baddeleyite-type HfO$_{2}$, S–Si complex (S$_{\mathrm{O}}$–Si$_{\mathrm{Hf}}$) by DFT (r2SCAN) (remark: the host may rearrange around S_O–Si_Hf(+8); S_O–Si_Hf(+8) may not be converged; S_O(+8) may not be converged; a level of S_O–Si_Hf may be missing) => pair binding energy (energy released on pairing) for (S$_{\mathrm{O}}$-Si$_{\mathrm{Hf}}$) (q = +8) from S$_{\mathrm{O}}$ (q = +8) + Si$_{\mathrm{Hf}}$ (q = 0) 3.31 eV
monoclinic ZrO$_{2}$ [No. 14], C–Nb complex (C$_{\mathrm{O}}$–Nb$_{\mathrm{Zr}}$) by hybrid DFT (HSE06) (remark: C_O–Nb_Zr(+7) may not be converged; C_O(+6) may not be converged) => pair binding energy (energy released on pairing) for Fermi level at the host's own trapped hole's level -0.80 eV
α-Al$_{2}$O$_{3}$, Zn–vacancy complex (Zn$_{\mathrm{Al}}$–V$_{\mathrm{Al}}$) by PBE0 (remark: Zn_Al–v_Al(+1) can rearrange into a lower defect; Zn_Al–v_Al can rearrange into a lower defect; the host may rearrange around v_Al(+1); v_Al can rearrange into a lower defect) => pair binding energy (energy released on pairing) for (Zn$_{\mathrm{Al}}$-V$_{\mathrm{Al}}$) (q = +1) from Zn$_{\mathrm{Al}}$ (q = 0) + V$_{\mathrm{Al}}$ (q = +1) 0.44 eV